DFT results

r²SCAN gives CsRh3O6 [P-4, No. 81] a ΔHf of -1.1 eV/atom. r²SCAN+rVV10 predicts that Rh5Bi8 [C2/m, No. 12] has a magnetization M of 0.0 μ_B/atom. r²SCAN+rVV10 predicts that Ca2BiI [P63/mmc] has an atomic volume of 35 Å^3/atom. a search for hops corrected in HSE06 (with a learned potential, which alone relaxed some or all structures) gives Y2O2(CO3) [Cmcm] (ion: Cu, by: interstitial, directions: 1) a HSE06-calculated migration energy Em of Cu_i along the easiest route of 0.84 eV. r²SCAN+U predicts that TiV2MoO10 [P2_1, No. 4] has a theoretical smallest valence-to-conduction band separation at the same k-point of 2.42 eV. GGA-PBEsol gives Hf3ZrC4 [Pm-3m, No. 221] a ΔHf of -1.0 eV/atom. r²SCAN predicts that Li2Ta7C6N2 [P-3m1, No. 164] has an elongation of the equilibrium morphology of 1, a flatness of the crystal's equilibrium form of 7.84, a fractional area of the dominant set of symmetry-equivalent faces on the Wulff polyhedron of 80 %, a Wulff-averaged surface energy of 0.48 J/m^2, an energy of formation for a particle 5 nanometres in size of -0.693 eV/atom and a Wulff crystal sphericity of 0.49. r²SCAN+U+rVV10 gives Fe2Mo3O12 [P-1, No. 2] a ΔHf of -1.8 eV/atom. When Fe2Mo3O12 (P21/c) is measured, the formation enthalpy is -2937 kJ/mol, or -1.791 eV/atom.